Calculated properties

Crystal & Symmetry & Functional & Remark & Result & experiment \\
\hline
wurtzite magnesium sulfide & - & r2SCAN meta-GGA & - & crystal density 2.073 g/cc; mean nearest-neighbour (NN) spacing 2.446 Å; unit-cell edge length a 4.022 Å; length of lattice vector c 6.447 Å; average of the 4 shortest interatomic distances from the Mg site 2.448 Å & MgS (Fm-3m): density = 2.68 g/cm³ (pycnometry) \\
BST50 & I4mm, tetragonal & DFT (PBE) & - & crystal density 5.373 g/cc; mean nearest-neighbour (NN) spacing 2.076 Å & - \\
InB$_2$P$_3$ & Cmcm, orthorhombic & rev-vdW-DF2 & - & crystal density 3.383 g/cc; mean nearest-neighbour (NN) spacing 1.948 Å; unit-cell edge length a 3.417 Å; cell parameter along the b axis 19.08 Å; length of lattice vector c 6.908 Å; average of the 3 shortest interatomic distances from the In site 2.398 Å & - \\
HfMn5O6 & P-6 & DFT (PBEsol) & not the ground state & crystal density 7.000 g/cc; mean nearest-neighbour (NN) spacing 2.037 Å; unit-cell edge length a 5.111 Å; length of lattice vector c 5.760 Å; avg. 1NN shell distance (Mn site) 2.106 Å & - \\
Zr$_2$IrRuNi$_2$Si$_4$ & C222, orthorhombic & DFT (PBE) & - & crystal density 7.955 g/cc; mean nearest-neighbour (NN) spacing 2.453 Å; unit-cell edge length a 5.409 Å; cell parameter along the b axis 10.08 Å; length of lattice vector c 5.404 Å; average of the 4 shortest interatomic distances from the Ir site 2.360 Å & - \\
Ti$_3$Pd$_3$Ga$_2$B & Amm2, orthorhombic & DFT (PBEsol) & - & crystal density 8.082 g/cc; mean nearest-neighbour (NN) spacing 2.435 Å; unit-cell edge length a 3.074 Å; cell parameter along the b axis 11.88 Å; length of lattice vector c 6.897 Å; avg. 1NN shell distance (Pd site) 2.577 Å & - \\
Ru3SnC & Pm-3m & DFT (PBEsol) & - & crystal density 10.88 g/cc; mean nearest-neighbour (NN) spacing 2.191 Å; unit-cell edge length a 4.046 Å; average of the 2 shortest interatomic distances from the Ru site 2.023 Å & - \\
SnIn$_2$Te$_4$ & I$\bar{4}$m2, tetragonal & r2SCAN meta-GGA & - & crystal density 6.312 g/cc; mean nearest-neighbour (NN) spacing 2.952 Å; unit-cell edge length a 6.161 Å; length of lattice vector c 11.90 Å; average of the 6 shortest interatomic distances from the In site 3.034 Å & - \\